fcc Pt by DFT (PBEsol) (remark: doubtful) → density of states N(E) averaged over approximately EF ± 0.2 eV 1.800 states/eV per atom, energy relative to hcp -56.97 meV atom⁻¹
RuMnO4 (Cmmm) by rVV10 (remark: doubtful) → density of states N(E) averaged over approximately EF ± 0.2 eV 0.500 states/eV per atom, electron spin polarization in an energy window around EF 25.35 %, maximum local spin moment 2.492 Bohr magnetons
ordered Ta0.75Nb0.25C (C2/m), +2% biaxial strain in the (001) plane by DFT-LDA → density of states N(E) averaged over approximately EF ± 0.2 eV 0.336 states/eV per atom, strain-induced change in total energy 19.71 meV atom⁻¹, average in-plane normal stress (+ tensile, − compressive) 14.06 GPa
NbMoS3Se, freestanding sheet, +0.5% biaxial strain in its plane by AM05 → density of states N(E) averaged over approximately EF ± 0.2 eV 0.553 states/eV per atom
Ti3Se4 (C2/m), +3% shear strain between [001] and [010] by r2SCAN meta-GGA → density of states N(E) averaged over approximately EF ± 0.2 eV 0.567 states/eV per atom, electron spin polarization in an energy window around EF 46.03 %, maximum local spin moment 1.178 Bohr magnetons, strain-induced change in total energy 2.490 meV atom⁻¹, stress in shear 1.311 GPa
V3CdN (Pm-3m), on the lattice of Ni3CdN by DFT (PBE) → density of states N(E) averaged over approximately EF ± 0.2 eV 1.308 states/eV per atom, orientationally averaged unscreened plasma frequency 3.707 eV, ρ × λ (directional average) 8.167 10⁻¹⁶ Ω m²
MoReTe4 (P-6m2) by DFT-LDA → density of states N(E) averaged over approximately EF ± 0.2 eV 0.611 states/eV per atom, maximum local spin moment 0.000 Bohr magnetons
fluorite-type NiSi2, -3% uniaxial strain along [001], other dimensions held by DFT (PBEsol) → density of states N(E) averaged over approximately EF ± 0.2 eV 0.291 states/eV per atom, average electron speed at the Fermi level 6.341 10⁵ m/s, strain-induced change in total energy 7.575 meV atom⁻¹, applied uniaxial stress (σ > 0 for tension) -6.660 GPa